Simulation summary

Ta3ReC2 [P4mm] / r²SCAN, from the Fermi surface / mean free-carrier plasma frequency ω_pl 5.30 eV
TiTa4MoAs6 [P-6m2] / r²SCAN / volume 17.2 Å³/atom
SiOS [P41] / r²SCAN / net magnetization 0.00 Bohr magnetons per atom
Co2Al4O9 [P-3] / r²SCAN / κ_ph,a (300 K, r2SCAN BTE) 32.53 W/mK / κ_L along b at 300 K (r2SCAN, phonon BTE) 32.53 W/mK / c-axis lattice thermal conductivity at 300 K from the Boltzmann transport equation with r2SCAN 31.65 W/mK / phonon MFP at 50% of cumulative κ_L at 300 K from the Boltzmann transport equation with r2SCAN 86.5 nm / average lattice thermal conductivity κ_L at 300 K without isotope scattering (Boltzmann transport equation, r2SCAN) 32.26 W/mK / r2SCAN BTE 4ph share of heat-carrying phonon scattering at T = 300 K 2.0 %
Cd8Te7Se [F-43m] / r²SCAN's bands fitted to HSE06's (with spin-orbit coupling) / HSE06+SOC band gap of the bands used 1.12 eV
(110)-oriented CaCu6O8 surface [Fm-3m] / r²SCAN / surface formation energy 0.90 J m-2
TmCrS3 [P6322] / r²SCAN / m*_DOS,e 4.66 mₑ / valence-band DOS effective mass 2.48 mₑ / smallest vertical gap to the next band up among states near the conduction band edge 0.28 eV / minimum directional electron effective mass 1.02 mₑ / m*_e along the heaviest axis 2.76 mₑ / splitting between the spin-up and spin-down conduction band minima 0.00 eV
Ni3In2Ga [P-6m2] / GGA-PBEsol / formation energy per atom -0.27 eV atom⁻¹
SmNiB4 [Cmmm], (201) surface, no spin / r²SCAN / electron work function 3.49 eV
BaAcScZrO6 [C2/m] / LDA / optical permittivity ε_opt 4.96 / lowest zone-center optical phonon frequency 65 1/cm / highest phonon frequency at Γ with the non-analytical term correction 772 1/cm / mean polar phonon frequency 142 1/cm
YZrB4 [P6/mmm] / r²SCAN / mass density 5.55 g/cc / E_hull (compound itself excluded from the hull) -6 meV/atom / Fermi-level density of states 0.22 per eV per atom
alpha-aluminum trifluoride / HSE06 / computed E_g 10.53 eV [observed: band gap 11.0 eV (approximate value)]
HgZnTe2 [P-4m2] / strained cells' levels (r²SCAN, without spin-orbit coupling) / deformation potential E_def of the valence band 2.7 eV
TiVC2 [Fd-3m] / r²SCAN / r2SCAN Fermi-surface spread of the superconducting gap Δ_k, including any spin-orbit correction 61 % / London penetration depth λ_L in the clean limit 59 nm / clean-limit coherence length (r2SCAN, with any SOC correction) 79 nm / λ × mean-squared phonon energy from r2SCAN (SOC correction included, if any) 1251 meV² / Allen-Dynes logarithmic average frequency ω_ln (r2SCAN, any SOC correction included) 36.6 meV
Y4AuAl12 [Im-3m] / Eliashberg theory (on r²SCAN's linear response, with PBEsol's spin-orbit correction) / linear specific heat coefficient γ_el (r2SCAN, incl. any SOC correction) 14.87 mJ/(mol K²) / anisotropic Eliashberg Tc with the r2SCAN functional (incl. SOC correction, if any) 0.0 K / EPC constant λ 0.27 / isotropic Eliashberg T_c 0.0 K / λ × mean-squared phonon energy from r2SCAN (SOC correction included, if any) 195 meV² / Allen-Dynes logarithmic average frequency ω_ln (r2SCAN, any SOC correction included) 21.6 meV
(110)-oriented Sc4NbP5 surface [I4/mmm] / r²SCAN / surface formation energy 0.74 J m-2
MnFeSi2 [Fm-3m], (331) surface / r²SCAN / surface formation energy 1.41 J m-2
GaCr(BO3)2 [R-3], temperature: 300, grain: 20 / Boltzmann equation in r²SCAN (remark: without scattering by spins) / direction-averaged lattice contribution to the thermal conductivity at 300 K from Boltzmann transport theory at the r2SCAN level 23.27 W/mK / 300 K lattice thermal conductivity (LTC) in the lowest-κ direction from r2SCAN Boltzmann transport calculations 21.41 W/mK / anisotropy factor κ_lat(max)/κ_lat(min) at T = 300 K from the BTE with the r2SCAN meta-GGA 1.13 / r²SCAN κ_l,avg at T = 300 K and grain size d = 20 nm 7.2 W/mK
ZnCo2Se4 [Fd-3m], temperature: 300 / r²SCAN+rVV10 / c-axis lattice thermal conductivity at 300 K from the Boltzmann transport equation with r2SCAN 15.23 W/mK
KBaSr2Sc2W2O12 [P-4m2] / r²SCAN+rVV10 / net magnetization 0.00 Bohr magnetons per atom
cadmium metasilicate [I41/a] / r²SCAN / net magnetization 0.00 Bohr magnetons per atom
boron nitride [P63/mmc], carriers: holes / PBEsol, with the gap widened to HSE06's / high-frequency dielectric constant with the band gap corrected to the HSE06 value 3.5 / static dielectric constant with the band gap corrected to the HSE06 value 4.7
Li2Nb4O11 [Cc] / HSE06 / volume 12.1 Å³/atom
La3PdGa3Si2 [P-62m] / r²SCAN / bulk modulus K 79 GPa